Calculated properties

- Na3YLu2S6 in #12: GGA-PBEsol E_f -1.9 eV per atom
- ScIn2GaN4 in #166: GGA-PBEsol E_f -0.5 eV per atom
- ordered Rb0.25K0.75F in #221: rSCAN E_f -2.9 eV per atom
- Sc2BGe2 in #139: GGA-PBEsol E_f -0.1 eV per atom
- RuPtAgTa in #216: GGA-PBEsol E_f -0.1 eV per atom
- ordered Sc0.5Al0.5N in #156: PET-OMat-S+D3(BJ) (machine-learned potential) E_f -1.6 eV per atom
- tantalum carbide (TaC) in #189: LDA (remark: doubtful: it includes the strain energy of another functional's geometry) E_f -0.1 eV per atom; vs measured: TaC (Fm-3m): formation enthalpy -146.5 kJ/mol (298 K)
- AlB2P2As in I-4m2: GGA-PBE E_f -0.2 eV per atom
- borane (BH3) in #221: LDA E_f 0.2 eV per atom
- NbW2CN2 in P-6m2: r²SCAN E_f -0.7 eV per atom
- MgZnSn in F-43m: TPSS E_f -0.1 eV per atom
- TiTaMo2 in #99: r²SCAN E_f -0.1 eV per atom
- TaVC2 in #160: r²SCAN E_f -0.1 eV per atom
- tetragonal lanthanum vanadate: r²SCAN (remark: doubtful: it includes the strain energy of another functional's geometry) E_f -3.3 eV per atom
- YScAl2N4 in P4mm: GGA-PBEsol E_f -1.5 eV per atom
- A15 Nb3Si: SCAN (remark: doubtful: it includes the strain energy of another functional's geometry) E_f -0.4 eV per atom
- WRuN in #129: LDA E_f -0.3 eV per atom
- CsCl-type CaTl: rSCAN (remark: doubtful: it includes the strain energy of another functional's geometry) E_f -0.5 eV per atom; vs measured: formation enthalpy -163.2 kJ/mol, or -0.8457 eV/atom
- Ta3VC4 in #65: GGA-PBEsol E_f -0.6 eV per atom
- Ru2RhPt in P4mm: r²SCAN E_f 0.0 eV per atom
- HfWN in P3m1: GGA-PBEsol E_f -0.8 eV per atom
- CoPtNiAl3 in #99: LDA (remark: doubtful: it includes the strain energy of another functional's geometry) E_f -0.8 eV per atom
- MgZn2SSe2 in I-4m2: GGA-PBE E_f -0.9 eV per atom
- WP in P63/mmc: GGA-PBE E_f -0.3 eV per atom